Computed values

When rubidium lithium aluminum fluoride (Rb₂LiAlF₆) (P4/mmm, #123) is calculated with r2SCAN0, the magnetic moment per atom is 0.00 μB/atom.
When magnesium gallium telluride (MgGa₂Te₄) (Pmn2₁, #31) is calculated with r2SCAN+rVV10, the enthalpy of formation is -0.56 eV atom⁻¹.
When iron titanium fluoride (FeTiF₈) (C2/m, #12) is calculated with r2SCAN+U+rVV10, the magnetic moment per atom is 0.00 μB/atom.
We ran r2SCAN+U on cobalt tantalum oxide (CoTa₂O₆) (C2/c, #15) (remark: the magnetic order is undecided) and found that its maximum on-site magnetic moment is 2.62 Bohr magnetons, its μ_0M_s is 0.33 T and its energy by which FM order is favored over the best competing order is 0.0 meV per magnetic atom.